Simulation summary

Formula; Symmetry; System; Theory; Result; experiment
Ge; -; -; PBE; "density 5.05 g/cm³; energy above competing phases 0 meV/atom; cohesive energy 3.73 eV/atom; states at Fermi level 0.02 per eV per atom"; density 5.32 g/cm³ (α), cohesive energy 372 kJ/mol, or 3.86 eV per atom (bulk heat of sublimation)
monoclinic SrCoF4; C2/c; double counting: following, kelvin: 600; PBEsol+DMFT at 600 K; mean lasting moment of the Co atoms by DMFT 2.9 μB; -
Mn2OIBr; I4mm; -; r2SCAN; "largest altermagnetic splitting 1.55 eV; mean altermagnetic splitting 0.587 eV; lead of the best altermagnetic order over the best other 0.1 meV per magnetic atom"; -
monoclinic WCl4; C2/m; -; r2SCAN+rVV10; energy of formation -1.11 eV/atom; formation enthalpy -443.5 kJ/mol